Simulation summary

Li2TaNbO6 (C2) (+1% biaxial strain in the (100) plane) was studied in r2SCAN, where its hole mass (harmonic mean over directions) equals 1.502 m_e, its energy relative to the unstrained cell equals 0.792 meV/atom and its mean in-plane stress, positive in tension equals 1.364 GPa.
Within LDA, Li2SeO3 (Cc) (remark: doubtful) is found to have a hole mass (harmonic mean over directions) of 2.698 m_e.
Within PBEsol, Au2O3 (#43) (uniaxial [001] strain of +2.4%) is found to have a hole mass (harmonic mean over directions) of 2.104 m_e, an energy relative to the unstrained cell of 0.779 meV/atom and a uniaxial stress, positive in tension of 1.035 GPa.
Hf2PbCaO6 (#123) was studied in LDA (remark: doubtful), where its hole mass (harmonic mean over directions) equals 1.789 m_e.
Within PBEsol, SnTi2GeO8 (#35) is found to have a hole mass (harmonic mean over directions) of 1.626 m_e, a shear modulus (Hill average) of 107.1 GPa, a Young's modulus (Hill average) of 276.8 GPa, a Poisson's ratio (Hill average) of 0.293 and a longitudinal speed of sound in a polycrystal of 8.210 km/s.
Within r2SCAN, B-Nb2O5 (uniaxial [010] strain of +1.6%) is found to have a hole mass (harmonic mean over directions) of 2.669 m_e.
Cs2SeBr3I3 (#160) was studied in PBE, where its hole mass (harmonic mean over directions) equals 1.053 m_e.
InGaAlP3 (P3m1) was studied in rSCAN, where its hole mass (harmonic mean over directions) equals 0.271 m_e.
ZnMgSe2 (#166) (uniaxial [0001] strain of -1%) was studied in WC (remark: doubtful: the gap is so narrow that the bands may be inverted), where its hole mass (harmonic mean over directions) equals 0.545 m_e.
Within RPBE, Al3PAs2 (P3m1) is found to have a hole mass (harmonic mean over directions) of 0.267 m_e, a shear modulus (Hill average) of 41.68 GPa, a Young's modulus (Hill average) of 103.9 GPa, an elastic constant C11 of 131.1 GPa and an elastic constant C12 of 40.90 GPa.
Al2GaIn2Sb5 (#8) (-1.5% biaxial strain parallel to (001)) was studied in optB88-vdW (remark: doubtful: the gap is so narrow that the bands may be inverted), where its hole mass (harmonic mean over directions) equals 0.058 m_e.
Within r2SCAN, Bi2LaO4Cl (#123) (under +0.75% shear between [110] and [001]) is found to have a hole mass (harmonic mean over directions) of 1.043 m_e, an energy relative to the unstrained cell of 0.039 meV/atom and a shear stress of 0.098 GPa.
AlGa3N4 (#8) (+1% biaxial strain parallel to (100)) was studied in PBE, where its hole mass (harmonic mean over directions) equals 0.468 m_e, its energy relative to the unstrained cell equals 2.797 meV/atom and its mean in-plane stress, positive in tension equals 3.962 GPa.
In2GaAlSb4 (I-4) was studied in PBE+D3, where its hole mass (harmonic mean over directions) equals 0.059 m_e.
Within PBE+D3(BJ), a freestanding sheet of GaAl2InSe6 (in-plane strain: +3.6%, biaxial) is found to have a hole mass (harmonic mean over directions) of 0.626 m_e.
B5Al3N8 (#156) was studied in PBEsol, where its hole mass (harmonic mean over directions) equals 1.010 m_e.